Simulation summary

With HSE, we obtain for RbBaP (F-43m) a theoretical band gap of 1.6 eV.
Calculations on Ca₂AlNbO₆ (R3̄, rhombohedral) with HSE yield a theoretical band gap of 5.0 eV.
Calculations on Na₂As₂SeS₃ (P1, triclinic) with an optimally tuned hybrid with spin-orbit coupling yield a theoretical band gap of 2.8 eV.
Calculations on Li2SO4·H2O (P21) with HSE yield a theoretical band gap of 7.8 eV.
Calculations on Ca₂Sn₃O₈ (C2/m, monoclinic) with DD-r2SCANH with spin-orbit coupling yield a theoretical band gap of 5.8 eV.
Calculations on alpha-Li₃VF₆ with r2SCAN+U yield a theoretical band gap of 1.9 eV.
With HSE, we obtain for hexagonal LiCdBO₃ a theoretical band gap of 3.9 eV.
With HSE, we obtain for YTi₂O₅F (P2₁/m, monoclinic) a theoretical band gap of 4.9 eV.
With G0W0 with spin-orbit coupling, we obtain for CsTlO (C2/m, monoclinic) a theoretical band gap of 2.7 eV.
Calculations on NaThMnH₆ (F4̄3m, cubic) with HSE06 with spin-orbit coupling yield a theoretical band gap of 3.2 eV.
With r²SCAN, we obtain for chalcopyrite-type BeSiP₂ a theoretical band gap of 1.5 eV.
Calculations on Ga4P3HS (Pmn21) with r2SCAN+D4 yield a theoretical band gap of 2.0 eV.
Calculations on Cs₂AgAlI₆ (Fm3̄m, cubic) with HSE yield a theoretical band gap of 0.8 eV.
With r2SCAN+rVV10, we obtain for Tl₂SrSe₂ (R3̄m, rhombohedral) a theoretical band gap of 1.6 eV.
With HSE, we obtain for (NO₂)BrF₆ (R3̄, rhombohedral) a theoretical band gap of 3.9 eV.
Calculations on BiSbS₂I₂ (Pmn2₁, orthorhombic) with DD-r2SCANH with spin-orbit coupling yield a theoretical band gap of 1.9 eV.